{"formula": "wurtzite aluminium nitride", "case": "tungsten replacing aluminum, charge -1, spin 2, about Cs symmetry, nucleus: N with 3 Al at 1.84 to 1.85 Å and 1 W at 2.03 Å, 2.03 Å from the atom with the most spin", "xc": "r2SCAN on HSE06 geometries", "remark": "sensitive to the k-mesh", "¹⁴N NQCC [MHz]": 0.67, "spin density integrated over the atom's Voronoi cell [electrons]": 0.176}
{"formula": "HfSiO4", "sg": "I41/amd", "case": "Si on Hf's site next to Ti on Hf's site, charge -1, spin 1/2, about Cs symmetry, nucleus: Si with 4 O at 1.63 to 1.65 Å, 3.12 Å from the atom with the most spin", "xc": "DD-PBE0 on HSE06 geometries", "remark": "the isotropic part lacks core polarization", "isotropic hyperfine interaction with the ²⁹Si nucleus [MHz]": -5.56, "b(²⁹Si) (A∥ = a + 2b) [MHz]": -0.62}
{"formula": "suspended 5-cation-layer-thick membrane cut parallel to the (011) plane of polar orthorhombic HfO2 (Pmn2_1)", "case": "indexed with a = 3.4 Å, b = 5.1 Å, c = 3.8 Å, 2 × (O → NH) per 43 Å² on each surface", "xc": "r2SCAN+rVV10", "remark": "not checked against measurements; it may have no barrier to the lower form; sensitive to the arrangement of H; only metastable; the k-mesh can miss a band edge", "ionization energy at the positive polar face [eV]": 3.57, "IE of the P⁻ face [eV]": 5.74, "χ (P⁺ surface) [eV]": 1.58, "electron affinity E_vac − EC on the side with negative bound polarization charge [eV]": 3.75, "calculated electronic band gap (counting any surface states) [eV]": 1.99}
{"formula": "bare Co(0001)", "case": "intact adsorbed acetone, coverage 1.19 per nm²", "xc": "r2SCAN on r2SCAN+rVV10 geometries", "post-adsorption work function φ [eV]": 4.11}
{"formula": "columbium", "sg": "Im-3m, no. 229", "case": "vacancy-mediated hafnium diffusion, on the Nb sublattice, in a pair with one Nb vacancy", "xc": "r2SCAN", "remark": "this method missed its lab check on differences between solutes", "Q with thermal equilibrium vacancies [eV]": 3.08, "Q at fixed vacancy concentration [eV]": 0.29}
{"formula": "the aqueous cleavage of the Ta-O bond of TaO(OH)2-OTaO(OH)2 (a cluster model of Ta2O5) by H3PO4", "case": "6 further explicit waters, etchant at 1 mol/L, a path on which the metal first binds the new group", "xc": "PBE0-D3(BJ)/SMD//B3LYP-D4", "remark": "this method missed its lab check; in ωB97M-V/SMD it lies below a neighboring minimum, so is no barrier from that side; includes the metal's uptake of water; the metal may hold too few waters; forms with a further bridge, which can be much lower, were left out", "G_rel of the 2nd TS (H transfer, 25 °C, reference: reactants at infinite separation) [kJ/mol]": -91.6, "ΔG(separated reactants → H-transfer TS3) at 25 °C [kJ/mol]": -65.5}
{"formula": "fourth transition state in the aqueous cleavage of the Si-O bond of SiF3-OSi(OH)3 (a cluster model of SiO2) by HF", "case": "6 further explicit waters, etchant at 1 mol/L, associative path; at this point: Si-O breaks and H transfer", "xc": "ωB97M-V/SMD//B3LYP-D4", "Si-O Wiberg bond order (bond to the leaving group)": 0.07, "IAO atomic charge at the Si centre [e]": 2.03, "IAO charge on the leaving O [e]": -0.91}
{"formula": "B4Co2Mo", "sg": "Immm, no. 71", "xc": "PBEsol", "remark": "not checked against measurements", "ballistic-limit conductance per cross-sectional area, current crossing the (111) plane [×10¹⁵ S/m²]": 0.572, "average Sharvin conductance per unit area over all plane orientations [×10¹⁵ S/m²]": 0.516}
{"formula": "AlClF2/Ni2Al3(10-11) (Al-terminated)", "xc": "detailed balance with unit sticking on optB88-vdW//rev-vdW-DF2", "remark": "the same calculation in rev-vdW-DF2 missed its lab check on binding energies", "log10 of the rate constant for desorption in s⁻¹ at 200 °C": -10.8, "log10 of the rate constant for desorption in s⁻¹ at 300 °C": -5.9, "log10 of the rate constant for desorption in s⁻¹ at 400 °C": -2.6}
{"formula": "m-zirconium(IV) oxide", "case": "oxygen self-interstitial paired with hafnium replacing zirconium, charge +1, spin 1/2, about C1 symmetry, nucleus: O with 3 Zr at 2.07 to 2.15 Å and 1 O at 2.23 Å, 2.23 Å from the atom with the most spin", "xc": "HSE06", "remark": "this charge is never the stable one", "¹⁷O isotropic hyperfine coupling constant [MHz]": -30.3, "¹⁷O anisotropic hfi parameter (A∥ − a)/2 [MHz]": -30.1, "¹⁷O quadrupole coupling constant [MHz]": -1.90, "electric field gradient asymmetry parameter": 0.49, "spin density integrated over the atom's Voronoi cell [electrons]": 0.177, "s-orbital spin population in the atom's PAW sphere [electrons]": 0.005}
{"formula": "amorphous Ga2O3", "case": "Ga atom (bonded to 4 O; 2.65 Å from the defect) at an O vacancy with one H 3.0 Å away (charge -1; as H on metal; the missing O was bonded to 3 Ga; the metals nearest to the vacant site are Ga at 1.0 Å, Ga at 1.8 Å, Ga at 2.5 Å, Ga at 3.0 Å and Ga at 3.2 Å)", "xc": "r2SCAN", "remark": "such values missed their lab check; a learned potential made the glass; metals trap two of the electrons; includes a lasting rearrangement of the glass", "quadrupole interaction constant C_Q of the ⁷¹Ga nucleus [MHz]": 37.4, "quadrupolar asymmetry parameter ηQ": 0.62}
{"formula": "zinc-blende aluminium arsenide", "sg": "F-43m, no. 216", "case": "interstitial hydrogen paired with an arsenic vacancy, charge +2, C3v symmetry, local vibrational mode: the highest of 3, mainly a stretch of Al-H", "xc": "r2SCAN", "remark": "the neighbours' giving way would lower it by roughly 1%", "1D anharmonic fundamental frequency along this mode [1/cm]": 1444, "first overtone ν02 (anharmonic) [1/cm]": 2797, "anharmonically corrected fundamental band position after H-to-D exchange [1/cm]": 1057, "frequency ratio r = ω_H/ωD including anharmonicity": 1.366, "relative anharmonic correction to the harmonic frequency [%]": -5.9}
{"formula": "a-La2Hf2O7", "case": "reaction Hf-O + H2O → Hf-OH + H-O of one molecule with one Hf-O bond, at one 2.03 Å bond of the attacked HfO6 unit, selected for low transition-state energy, the leaving O bound to 1 Hf and 3 La at 87°, 95° and 96° from the bond", "xc": "r2SCAN+rVV10", "remark": "this method missed its lab check on reaction energies; a learned potential made the glass; other bonds change too; the search is unsure in glasses with a metal; the molecule falls apart with no barrier; the attacked bond doesn't fully break; the energy may include a settling of the glass", "ΔrE relative to the infinitely separated molecule and glass, negative if exoergic [eV]": -0.62}
{"formula": "N2H4 on the (211) surface of iridium precovered with 12.8 fluorine atoms per nm²", "case": "surface cell area 1.09 nm²", "xc": "r2SCAN+rVV10//rev-vdW-DF2", "remark": "the same calculation in rev-vdW-DF2 missed its lab check on clean surfaces; the layer rearranges into a higher form than its reference, and a lower one may exist", "chemisorption or physisorption energy (negative if bound) [eV]": -3.74, "ΔΔE_ads vs. clean surface (positive = weaker binding) [eV]": -1.40}
{"formula": "the reaction Cu(hfac)(vtms)* → Cu(CF3C(O)CC(CF3)O)(vtms)* + H* on Al-terminated θ-CuAl2(001) precovered with 5.5 C2H5 per nm²", "case": "1.83 nm² cell, hfac: hexafluoroacetylacetonate, vtms: vinyltrimethylsilane, SiC5H12", "xc": "r2SCAN+rVV10//rev-vdW-DF2", "remark": "the same calculation in rev-vdW-DF2 missed its lab check on clean surfaces' barriers; the surface itself rearranges; the layer rearranges into a higher form than its reference, and a lower one may exist; any barrier to entering the layer is left out", "Ea,app (from the gas-phase reactant) [eV]": 1.87}
{"formula": "TiN(100) surface with one N atom 2.1 Å below it replaced by Co", "xc": "rev-vdW-DF2", "remark": "this method missed its lab check on pure metals; a lower state may have been missed; a lower magnetic state may have been missed; reference state: a lower magnetic state may have been missed", "impurity segregation energy, E(this site) − E(same site type 4.3 Å deep) [eV]": -0.05}
{"formula": "4H-carborundum", "sg": "P63mc, no. 186", "case": "interstitial hydrogen paired with arsenic replacing silicon, Si k-site, spin moment 0 μB at q = +2, 1 μB at q = +1, not the ground-state structure at q = +2 but a metastable one", "xc": "r2SCAN", "remark": "one charge is never the lowest (negative U); the pair isn't bound at some charges; one vibration describes it poorly; such values missed their lab check", "electron–phonon coupling strength (Huang–Rhys factor) in charge state +2, from the geometry of charge state +1": 8.2, "effective phonon energy ħΩ in charge state +2, along the +2/+1 configuration coordinate [meV]": 154, "effective phonon energy ħΩ in charge state +1, along the +2/+1 configuration coordinate [meV]": 147}
{"formula": "breaking of the Si-Si bond in SiH(NH2)2-SiH3 by HF in water (silicon-rich nitride modelled as a cluster)", "case": "1 M etchant, 3 more waters treated explicitly, associative channel", "xc": "DLPNO-CCSD(T)/CBS//B3LYP-D4 plus ωB97M-V/SMD solvation", "remark": "this method missed its lab check", "Gibbs energy of the fourth transition state relative to the separated reactants (Si-Si breaks, 25 °C) [kJ/mol]": -13.6, "Gibbs free energy of INT4 relative to the separated reactants (bond broken, new group on the centre) at 25 °C [kJ/mol]": -43.5, "G(TS5) − G(separated reactants) for H transfer at 25 °C [kJ/mol]": -38.1, "free energy of the product complex with respect to the isolated reactants at 25 °C [kJ/mol]": -175.7}
{"formula": "V_O close to an interface of Si(001)/SiO2/La-doped HfO2", "case": "1.0 Å into the amorphous HfO2 from interface 2, the first interface of SiO2 with HfO2, total charge 0, reaction: the O vacancy + H2 → 2 H on its cations", "xc": "HSE06 + transition-state theory with a kT/h prefactor", "remark": "one path at one site in one model; not checked against measurements", "lg(kf/s⁻¹), ZPE-corrected, at 125 °C": 7.7, "lg(kf/s⁻¹), ZPE-corrected, at 400 °C": 10.1, "log10(k_reverse [s⁻¹]) at 125 °C, incl. ZPE": 0.5, "log10(k_reverse [s⁻¹]) at 400 °C, incl. ZPE": 5.8}
{"formula": "O(2×1)/Mo(110) with threefold-hollow adsorption at θ_O = 0.5", "case": "C atom (in C8H21N2Si; bonded to 3 H and C; one of 4 alike) of reacted SiH2(NEt2)2 (split into C8H21N2Si (on O) and H (on Mo)), surface coverage 0.55 nm⁻²", "xc": "r2SCAN+rVV10", "remark": "other products may be lower", "C-H bond distance [Å]": 1.09, "d(C–C) [Å]": 1.52, "height along the surface normal, measured from the adsorbate-free slab's topmost heavy atom [Å]": 4.6}
{"formula": "tantalum disilicide", "sg": "P6222, no. 180", "case": "free-standing (10-11) nanofilm (thickness 1.13 nm), 29-layer slab, Si-terminated on both sides, outermost Si–Si interlayer spacing 0.67 Å before relaxation", "xc": "PBEsol on rescaled r2SCAN geometries", "electronic density of states at the Fermi energy, N(EF) [states/(eV atom)]": 0.476}
{"formula": "a Ga vacancy near the interface of Si3N4 on the polar faces of Al0.25Ga0.75N", "case": "5.8 Å into the Al0.25Ga0.75N from interface 1, the metal face, (0001), of Al0.25Ga0.75N against Si3N4, at a site bonded to 4 N", "xc": "HSE06", "remark": "one site in one model; a metastable level; the defect moves or rebonds away from this site; this method missed its lab check", "defect level (+2/+1) above EV of a-Si3N4 [eV]": 0.18, "trap depth below the conduction band of amorphous Si3N4, +2/+1 transition [eV]": 4.26, "E(+1/0) − EV, with EV of Al0.25Ga0.75N [eV]": 1.00, "EC − Et (+1/0, Al0.25Ga0.75N) [eV]": 2.72, "defect level (+1/0) above EV of a-Si3N4 [eV]": 0.17, "trap depth below the conduction band of amorphous Si3N4, +1/0 transition [eV]": 4.27}
{"formula": "gaseous YCp2(SiH3)", "case": "name: bis(cyclopentadienyl)(silyl)yttrium", "xc": "ωB97M-V//ωB97X-D3(BJ)", "ΔE for cation relaxation from the neutral equilibrium structure to a rearranged structure [eV]": -0.73, "anion energy change on optimisation from the neutral molecule's geometry [eV]": -0.11}
{"formula": "H3PO4-facilitated water attack on cluster-modeled SiGe (GeH2(OH)-SiH3) with Ge-Si bond rupture in an aqueous medium", "case": "microsolvated by 3 additional H2O, c(etchant) = 1 mol/L, direct path without an adduct", "xc": "ωB97M-V/SMD//B3LYP-D4", "remark": "this method missed its lab check", "Gibbs free energy of association of the separated reactants into the reactant complex at 25 °C [kJ/mol]": 24.2, "TS1 Gibbs energy at 25 °C referenced to the separated reactants (germanium–oxygen bond formation, germanium–silicon bond cleavage and hydrogen transfer) [kJ/mol]": 171.8, "Gibbs energy with respect to the infinitely separated reactants of the intermediate with the bond cleaved and a new group attached to the centre at 25 °C [kJ/mol]": 164.5, "Gibbs free energy of TS2 (3 H transfers) relative to the separated reactants at 25 °C [kJ/mol]": 167.2, "free energy of the product complex with respect to the isolated reactants at 25 °C [kJ/mol]": -1.5}